Computed values

Cd5S2Se3(1 0 0) (No. 5), thickness t = 14.2 Å | HSE06 hybrid DFT | ionization energy 6.34 eV